Simulation summary

Crystal & Space group & Method & Result \\
\hline
monoclinic Al6AsP3Sb2 & Pm, no. 6 & PET-MAD-S 1.6 (machine-learned potential) & shear modulus (VRH average) 37.85 GPa; Young's modulus (Voigt–Reuss–Hill average) 95.21 GPa; highest Γ-point phonon frequency of the simulation cell 419.1 1/cm; mixing enthalpy with respect to Pm Al2PAs and Pm Al2PSb 15.40 meV atom⁻¹; ν_H 0.258; empirical-model Hv 5.716 GPa \\
rhombohedral O6TiY3 & R3, no. 146 & SevenNet-l3i5 (machine-learned potential) & shear modulus (VRH average) 43.68 GPa; Young's modulus (Voigt–Reuss–Hill average) 118.5 GPa; highest Γ-point phonon frequency of the simulation cell 519.0 1/cm; mixing enthalpy with respect to R-3c Y2O3 and R-3c Ti2O3 77.03 meV atom⁻¹; ν_H 0.356; longitudinal wave velocity of the polycrystalline aggregate 6.299 km s⁻¹ \\